{"compound": "D019 YAl3", "space_group": "P63/mmc", "system": "(0001) surface, 4.6 Å film", "method": "DFT-PBEsol", "mean distance to the nearest neighbour [Å]": 2.752, "distance between the film's outermost nuclei [Å]": 2.337, "shortest distance between two atoms [Å]": 2.696}